According to ωB97M-V with measured sublimation enthalpies, the reaction Ru(CH2CHCH2)2(cod)(g) + 14 (CH3)2NNH2(g) → Ru(s) + 14 CH3NCH2(g) + 14 HCN(g) + 25 H2(g) (cod: 1,5-cyclooctadiene) (remark: this method missed its lab check) has a reaction enthalpy at 298 K of 19.01 eV.
According to CCSD(T) with measured sublimation enthalpies, the reaction MoCp(CO)2(NO)(g) + 14/5 CH3OH(g) → Mo(s) + 3/5 CpH(g) + 29/5 HCHO(g) + HCN(g) has a reaction enthalpy at 298 K of 3.64 eV.
According to ωB97M-V with measured sublimation enthalpies, the reaction Ir(EtCp)(chd)(g) + 69/4 O2(g) → Ir(s) + 13 CO2(g) + 17/2 H2O(g) (chd: 1,3-cyclohexadiene) (remark: this method missed its lab check) has a reaction enthalpy at 298 K of -74.62 eV.